Simulation summary

[r2SCAN0] In7P4AsSb2 [No. 8]: computed largest Eg near the Fermi energy = 1.296 eV, computed energy gap between occupied and unoccupied states = 1.296 eV
[hybrid DFT (HSE06)] In2GaAl3N6 [R3]: computed largest Eg near the Fermi energy = 2.720 eV, computed energy gap between occupied and unoccupied states = 2.720 eV
[DFT (LDA)] V5Cr4Zn [No. 123], (101)-oriented surface, 11.4 Å thick: work function Φ = 3.9 eV
[DFT (r2SCAN)] Ti2CoCuAl4 [No. 166]: mean density of states in a window of roughly ±0.4 eV centred on EF = 0.755 states/eV per atom